HSE06 gives Sn substituting for Ga (next to 4 Sb) in Ga4Al2AsSb5 (space group P1) (1 in 12) (remark: doubtful: it includes the strain energy of another functional's geometry) a ΔE_sub of 1.43 eV.

r2SCAN predicts that Au substituting for Cu in CuZrP2 (space group P4/nmm) (1 in 8) has a ΔE_sub of 1.01 eV.

r2SCAN gives Li_{Fe} (next to 8 Fe) in D03 AlFe3 (site fraction 1/24) a ΔE_sub of 0.98 eV.

PBEsol predicts that O_{N} in CsC2N2I3 (space group Pmmn) (site fraction 1/8) has a ΔE_sub of -1.46 eV.